First-principles data

## hexagonal molybdenum monocarbide (P-6m2), vacancy-assisted Rh migration, occupying the Mo lattice site, associated with a missing Mo atom
r²SCAN results
QB(Rh, TS) from Bader charge analysis: 0.48 e
Rh magnetic moment at the saddle point: 0 Bohr magnetons
transition-state relaxation volume: 0.7 Å^3
shortest Rh–C separation in the transition-state geometry: 1.90 Å